First-principles data

Task: estimate the r2SCAN+rVV10 result for Tl2PtS2 (space group No. 62).
Answer: heat of formation -0.4 eV per atom

Task: estimate the r2SCAN+rVV10 result for Ag2Lu2MgTe5 (space group No. 160).
Answer: heat of formation -1.0 eV per atom

Q: What does DFT (PBE) give for Li7Si2 (space group P-3m1)?
A: The heat of formation is -0.2 eV per atom.

Experiment gives AgI (hexagonal, P63mc) a formation enthalpy of -14.9 kcal/mol.
Q: What does DFT (r2SCAN) give for AgI (space group No. 131)?
A: The heat of formation is -0.2 eV per atom.

Task: estimate the hybrid DFT (HSE06) result for NaNb6O15F (space group No. 38).
Answer: heat of formation -2.7 eV per atom

Task: estimate the r2SCAN+rVV10 result for FeRuF6 (space group No. 14).
Answer: heat of formation -2.3 eV per atom

Task: estimate the HSEsol result for KSbSe2 (space group No. 15).
Answer: heat of formation -0.8 eV per atom

Task: estimate the r2SCAN+rVV10 result for Ta5WTe2 (space group No. 51).
Answer: heat of formation -0.2 eV per atom

Task: estimate the r2SCAN+U result for MgCoO2 (space group No. 33).
Answer: heat of formation -2.1 eV per atom

Q: What does DFT (PBE) give for TlPrTe2 (space group No. 166)?
A: The heat of formation is -1.1 eV per atom.

Q: What does r2SCAN+rVV10 give for InSn2I4Cl (space group No. 42)?
A: The heat of formation is -0.6 eV per atom.

Task: estimate the r2SCAN+rVV10 result for KCuTe2 (space group No. 119).
Answer: heat of formation -0.5 eV per atom

Experimentally, Cs2SiF6 (Fm-3m) has a formation enthalpy of -2801 kJ/mol (298 K).
Task: estimate the DFT (r2SCAN) result for Cs2SiF6 (space group No. 164).
Answer: heat of formation -3.4 eV per atom

Q: What does DFT (PBE) give for Sr2Sb2Te (space group No. 139)?
A: The heat of formation is -1.0 eV per atom.

Task: estimate the DFT (PBE) result for Rb3FeO4 (space group No. 112).
Answer: heat of formation -1.4 eV per atom

Q: What does DFT (r2SCAN) give for Ca3ScPd12Ge2 (space group No. 11)?
A: The heat of formation is -0.7 eV per atom.